DFT results

a collision-limit estimate on PBE0-D3(BJ) gives the gas-phase reaction Mo(C2Me2)(CO)5 → Mo(C2Me2)(CO)4 + CO (C2Me2: 2-butyne) (remark: not checked against measurements) a log10 of an upper bound on the high-pressure rate constant in s⁻¹ (200 °C) of 7.0, a log10 of an upper bound on the high-pressure rate constant in s⁻¹ (300 °C) of 8.8 and a log10 of an upper bound on the high-pressure rate constant in s⁻¹ (400 °C) of 10.1.

RPBE on rescaled r²SCAN geometries (VASP) gives interstitial carbon at an intrinsic stacking fault on the (111) plane of Au (gold) [Fm3̄m, no. 225] (referenced to its energetically preferred bulk position) (remark: not checked against measurements) a site energy (0.0 Å from the fault's middle, beside 6 Au) of -0.161 eV.

HSE06 gives V_O in amorphous In-Ga-O (In:Ga = 2:1 at. ratio) (realization no. 5 of the 180-atom cell, electron chemical potential at the CBM, atomic reference ½O₂) (remark: a learned potential made the glass; not checked against measurements; corrected for the glass's own relaxation) a lowest formation energy plus long-range migration barrier (charge +2) of 2.14 eV.

RPBE predicts that a single vacancy at the (210) surface of face-centered cubic copper (ideal, unreconstructed surface) (remark: the same calculation in r2SCAN missed its lab check on pure metals' adatoms; this ideal face wouldn't be stable in equilibrium) has a migration barrier (along [001]) of 0.54 eV and a migration barrier (across [001]) of 0.60 eV.

DD-PBE0 gives N_O in amorphous Ga-Zn oxide (Ga:Zn = 1:5) (at an O site with original bond lengths of 1.82 and 1.84 Å (Ga–O) and 1.98 Å (Zn–O)) (remark: a learned potential made the glass; not checked against measurements, and a related check on crystals missed; a single hole may be bound too weakly; one site in one model) a transition level below conduction band (+1/0) of 2.88 eV, a transition level below conduction band (0/-1) of 1.69 eV, a transition level above valence band (+1/0) of 0.71 eV and a transition level above valence band (0/-1) of 1.89 eV.

r²SCAN+rVV10 gives wurtzite GaN with La on 33.3% of the cation sites (stress-free, one quasi-random Ga32La16N48 cell, single domain) a clamped-ion piezoelectric constant e33 of -1.01 C/m², an internal-strain part of the piezoelectric constant e33 of 2.06 C/m² and a clamped-ion elastic constant C33 of 308 GPa.

r2SCAN predicts that an O atom (bonded to 2 Ga and 1 Zn; 3.88 Å from the defect) at an O vacancy holding one H (charge -1; as H on metal; the missing O was bonded to 2 In and 1 Zn; nearest metals In at 2.0 Å, In at 2.1 Å, Zn at 2.4 Å, Ga at 2.8 Å and Ga at 2.9 Å) in amorphous InGaZnO₄ (remark: not checked against measurements; a learned potential made the glass; metals trap two of the electrons, and in HSE06 such forms are almost never as stable as charge +1; without the cell's charged background, about 0.2 eV higher per unit of positive charge; with the core hole its sign may differ) has an initial-state O 1s binding-energy shift (relative to its element's mean in the defect-free film) of 0.12 eV and an initial-state O 1s binding-energy shift (relative to the same atom without the defect) of 0.02 eV.

PBEsol predicts that the point defect Ir_Si in diamond cubic silicon [Fd3̄m, no. 227] (zero net charge, N↑ − N↓ = 1) (remark: rough, as its electronic state depends on the k-points) has an on-site force constant of Ir (softest direction) of 17.5 eV/Å², an on-site force constant of Ir (intermediate direction) of 17.5 eV/Å² and an on-site force constant of Ir (stiffest direction) of 19.6 eV/Å².